Computed values

1. low-cristobalite SiO2(101) (single-silanol coverage: 4.9 nm⁻²), band of the Si-O stretch of OH bonded to Si (mixed with the bend of OH bonded to Si; motion of the slab's own bonds; the lower in wavenumber of 2 such; one mode per cell) at the reacting site before the step O-MoOCl3* + H → O-MoOCl2* + HCl (earlier: MoOCl4 binds at O-H and loses Cl as HCl), A_cell = 1.6 nm²: r²SCAN+rVV10 (remark: less sure, as it couples to atoms that were held) fraction of the band's vibrational character from the assigned motion 43 %
2. reconstructed clean m-HfO2(001) surface, recoil ejection of Hf from the surface, velocity given to the Hf atom at 50° from the outward normal, random unshadowed azimuth, Hf-O bonds to the surface: 5, 0.92 Å beneath the highest atom, 1.06 nm² cell, T = 0 K: DFT (r2SCAN) mean length of its Hf-O bonds to the surface before the kick 2.05 angstrom, Bader partial charge on the recoil hafnium atom before it is kicked 2.56 e, average Bader charge on the bonded O neighbours prior to recoil -1.28 e